Simulation summary

crystal	space group	method	result
tetragonal AgNiTi<sub>4</sub>	No. 123	r²SCAN	theoretical VBM–CBM gap 0.0 eV
CdZnGaAl2	I4mm	PBEsol+D3	average DOS within approximately ±0.2 eV of the Fermi level 0.235 states/eV per atom